Calculated properties

amorphous-phase InGaZnO4, O atom (bonded to 1 In, 1 Ga and 1 Zn; 3.44 Å from the defect) at an O vacancy holding one H (charge +1; as H on metal; the missing O was bonded to 3 In; nearest metals In at 2.0 Å, In at 2.1 Å, In at 2.3 Å, Zn at 3.1 Å and In at 3.1 Å) | r2SCAN meta-GGA (remark: such values missed their lab check; a learned potential made the glass) | C_Q (e²qQ/h) of ¹⁷O: 5.18 MHz | EFG tensor asymmetry: 0.79